Simulation summary

crystal	symmetry	system	theory	remark	²⁷Al quadrupolar coupling constant [MHz]
wurtzite AlN	P63mc	Si on Al's site next to Zr on Al's site, charge +1, spin 1/2, about C1 symmetry, nucleus: Al with 4 N at 1.86 to 1.95 Å, 3.27 Å from the atom with the most spin	PBEsol on HSE06 geometries	the sign means little, as η is near 1	4.16
α-Al2O3	R-3c	Mn on Al's site, charge +1, spin 3/2, about C3 symmetry, nucleus: Al with 6 O at 1.85 to 1.97 Å, 3.49 Å from the atom with the most spin, mean of 3 alike	DD-PBE0 on HSE06 geometries	the sign means little, as η is near 1	2.42